Simulation summary

Ni₄Zr₃SiGe₃ (No. 44) | r2SCAN | electronic DOS in a window of about ±0.4 eV centered on the Fermi energy 0.417 states/eV per atom | mixing energy relative to Zr₃Ni₄Ge₄ and Zr₃Ni₄Si₄ in the Immm structure 13.41 meV atom⁻¹
V2MoO6 (P42/mnm), (100) surface, 9.3 Å film | WC | magnetization M 0.1 μ_B/atom
PdPb₂Cl₆ (No. 14), Br-for-Cl substitution (site 3 of 3), 8.33% Br doping | GW (G0W0@PBE) | computed maximum gap around the Fermi energy 2.984 eV | computed E_gap (HOMO-LUMO) 2.984 eV
In₃AlRu₄La₂B₂ (No. 107) | r2SCAN | formation enthalpy -0.5 eV/atom
In5PAs4 (Imm2), (100) surface, 6.4 Å film | HSE06 | computed band gap 1.1 eV
NbPt2 (Immm), (100) surface, 4.2 Å film | r2SCAN | surface formation energy 2.4 J m-2
Al₈Rh (No. 139), (001) surface, 7.9 Å thick film | r2SCAN+SOC | computed band gap 0.0 eV
SnMo₃S₇Te (No. 156), Cr-for-Mo substitution (site 1 of 3), 1 out of 9 | LDA | electronic DOS in a window of about ±0.4 eV centered on the Fermi energy 0.141 states/eV per atom | total spin moment m_s of the cell 0.002 μB | maximum site-projected spin moment 0.035 μB